Calculated properties

Na6BeS4 (P63mc) was studied in r2SCAN, where its me* equals 0.41 mₑ.
TcMgCa₂O₆ (P2₁/c, #14) was studied in r2SCAN, where its unsigned quadrupole coupling constant (QCC) of Mg equals 4.01 MHz, its highest-frequency Mg NQR line equals 1.18 MHz, its EFG tensor eigenvalue Vzz for Tc equals 8.99 ×10²¹ V/m², its Tc-site field-gradient asymmetry parameter equals 0.30, its unsigned quadrupole coupling constant (QCC) of Tc equals 28.0 MHz and its highest-frequency Tc NQR line equals 4.64 MHz.
SiAs (Cmc2₁, #36) was studied in r2SCAN+rVV10, where its pressure coefficient of the band gap dE_g/dP equals -163 meV/GPa, its computed slope of Eg versus the natural logarithm of volume equals 3.95 eV, its computed V(∂Eg^dir/∂V) equals 2.69 eV and its bulk modulus of elasticity equals 24.2 GPa.
BaMgC₂O₆ (R3̄c, #167) was studied in r2SCAN, where its Pugh's ratio B/G equals 2.62, its longitudinal wave velocity equals 5.45 km/s, its transverse acoustic velocity equals 2.74 km/s, its mean sound velocity vm equals 3.08 km/s, its Debye temperature TD equals 398 K and its minimum lattice thermal conductivity equals 1.1 W/(m·K).
Within r2SCAN+U, uvarovite (Cr₂Ca₃Si₃O₁₂) is found to have an energy separation to the next valence band of the same spin of 0.00 eV.
Within r2SCAN, TaGeSi (P3₂12, #153) is found to have an E_f of -0.30 eV/atom.
Cr₂S₃ (P3̄1c, #163) was studied in r2SCAN shifted to the HSE06 gap, where its computed absorption onset energy minus bandgap equals 0.00 eV, its optical absorption edge at 10 μm⁻¹ (direct transitions only) equals 1.77 eV, its α_dir(589 nm) equals 22 per μm and its photovoltaic efficiency limit of a 0.5 μm film from direct optical transitions equals 33.2 %.
Within HSE06, Ca₃SrS₄ (P4/mmm, #123) is found to have a computed smallest direct gap of 3.42 eV and a computed band gap in the presence of spin-orbit coupling of 3.39 eV.
Zn₂Ba₂ClF₇ (P2₁/m, #11) was studied in r2SCAN+SOC, where its valence-band spin splitting equals 0.00 meV, its valence-band linear Rashba/Dresselhaus spin-splitting coefficient equals 0.00 eV Å, its energy separation of the spin-split conduction bands equals 0.00 meV and its conduction band spin splitting parameter αc equals 0.00 eV Å.
Within r2SCAN+rVV10 shifted to the HSE06 gap, C₁₂H₂₆Br₂CaN₆O₈ (P1̄, #2) is found to have a refractive index in the long-wavelength limit of 1.64, an ε_inf of 2.69, a refractive index n (λ = 589 nm) of 1.66, a long-wavelength Δn of 0.140, a refractive-index anisotropy at 589 nm of 0.151 and an Abbe's number of 43.
CrY₂B₆ (Pbam, #55) was studied in r2SCAN, where its magnetic moment equals 0.00 μB per atom.
Within r2SCAN+rVV10, C4H7BF2N2O2 (P21/c) is found to have an O 2p PDOS per atom integrated over occupied states of 4.5, an occupied O 2p band center relative to the valence band maximum of -4.33 eV, a N 2p PDOS per atom integrated over occupied states of 3.0, an occupied N 2p band center relative to the valence band maximum of -4.13 eV, a F 2p PDOS per atom integrated over occupied states of 5.5 and an occupied F 2p band center relative to the valence band maximum of -4.12 eV.
Within r2SCAN, La2ZrRh4Ge3 (P-4m2) is found to have a Rh 4d PDOS per atom integrated over occupied states of 8.3, a Rh 4d-band center vs. EF (occupied states) of -2.82 eV, a Ge 4s PDOS per atom integrated over occupied states of 1.3, a Ge 4s-band center vs. EF (occupied states) of -9.24 eV, a Ge 4p PDOS per atom integrated over occupied states of 2.8 and a Ge 4p-band center vs. EF (occupied states) of -3.33 eV.
C₁₆H₆Cu₂N₁₆ (P2₁/c, #14) was studied in r2SCAN+rVV10, where its elastic constant C11 equals 49.1 GPa, its elastic constant C12 equals 15.5 GPa, its elastic constant C13 equals 13.6 GPa, its elastic constant C22 equals 14.8 GPa, its elastic constant C23 equals 12.0 GPa and its elastic constant C33 equals 34.2 GPa.
Ca3Ir4Ge4 (Immm) was studied in r2SCAN, where its Ca 3d partial density of states at the Fermi level per eV per Ca atom equals 0.21, its Ir 5d partial density of states at the Fermi level per eV per Ir atom equals 0.40, its Ge 4s partial density of states at the Fermi level per eV per Ge atom equals 0.032 and its Ge 4p partial density of states at the Fermi level per eV per Ge atom equals 0.38.
Within r2SCAN, La2ZrN2Te2 (I4/mmm) is found to have an E_f of -1.79 eV/atom.
Within r2SCAN, AuAgCaBa (Amm2, #38) is found to have a computed band gap in the presence of spin-orbit coupling of 0.00 eV.
Within r2SCAN, IrBa₂O₄ (P4/mmm, #123) is found to have a magnetic moment of 0.00 μB per atom.
Within r2SCAN, LuH₃ (P3̄c1, #165) is found to have an elastic constant C11 of 207 GPa, an elastic constant C12 of 59.3 GPa, an elastic constant C13 of 21.6 GPa, an elastic constant C33 of 193 GPa, an elastic constant C44 of 48.0 GPa and an elastic constant C14 of -2.1 GPa.
Within r2SCAN, U₃Si₂C₂ (I4/mmm, #139) is found to have a reflectivity (450 nm) of 46 %, a reflectivity (550 nm) of 53 %, a reflectivity (633 nm) of 55 % and a reflectivity (650 nm) of 55 %.
Within r2SCAN, Zr2WB6 (P6/mmm) is found to have a ρλ along the worst axis of 9.58 ×10⁻¹⁶ Ω m² and a spin polarization of the current of -14 %.
Within r2SCAN, LaYS2 (P4/mmm) is found to have a volume of 23.4 Å³/atom.
CoMnHf₂ (P4/mmm, #123) was studied in r2SCAN, where its magnitude of the Co spin magnetic moment with spin-orbit coupling equals 1.13 μB.
Within r2SCAN, SrPdGeSi2 (I4mm) is found to have a DOS at EF of 0.32 per eV per atom.